1. YSc2Ti3Pt3 (Amm2): rev-vdW-DF2 (remark: doubtful: it includes the strain energy of another functional's geometry) formation energy -0.86 eV/atom
2. RuAl2 (I4/mmm), Ni replacing Al, 1 out of 18: MACE-MPA-0+D3(BJ) (machine-learned potential) substitution energy 0.98 eV